[LDA] YScInN3, (010) film, about 7 Å thick (on the ordered crystal's own axes): computed band gap = 1.10 eV
[GGA-PBE] MnP-type rhodium germanide, (001) facet, film 6.5 angstroms in thickness: density of states within about 0.2 eV of the Fermi level = 0.355 states/eV per atom
[GGA-PBE] InAlP2, (11-20) film, about 8 Å thick ({110} on the underlying cubic axes), with Sb for the outermost P: mean distance to the nearest neighbour = 2.433 Å, height between the outermost atoms = 7.695 Å, distance from a replaced site to the nearest atom of the rest of the film = 2.638 Å
[GGA-PBEsol] AlHfZrNbO8 in I-4, no. 82: volume = 10.4 Å³/atom
[GGA-PBEsol] In3Ga2P3As2 in Cm, no. 8, Sn-for-In substitution (Sn_In) (site 2 of 3), 1/9 substitution (remark: doubtful: it includes the strain energy of another functional's geometry): substitution energy = 0.84 eV
[GGA-PBEsol] In2GaAl2P5 in Cm, no. 8, neutral In antisite on the Al site (In_Al) (site 1 of 2), 30-atom simulation cell, with respect to the elemental phases: formation energy = 0.70 eV
[GGA-PBE] Zr4C3N in Pm-3m: computed band gap = 0.00 eV
[PBE+D3(BJ)] Bi2Sb2Se3Te3 in Pm, no. 6: computed band gap = 0.00 eV
[LAK] perovskite KMgF3 in Pm-3m, neutral Mg vacancy, 40-atom cell: net spin moment of the cell = 1.993 μB, largest spin moment on one atom = 0.214 μB
[PET-OMAD-S (machine-learned potential)] η-AuSn4 in Ccce, (001) surface, 10.0 Å film: surface energy = 0.57 J/m2
[PET-MAD-S 1.6 (machine-learned potential)] Pd5InAs in P4/mmm, no. 123, Ga-for-As substitution (Ga_As), 1/4 substitution: substitution energy = -0.17 eV
[LDA] gold in I4/mmm, no. 139, (001) facet, film 10.1 angstroms in thickness: work function = 5.22 eV; vs lab value: Au (fcc, Fm-3m): work function 5.47 eV (single crystal, (001) face)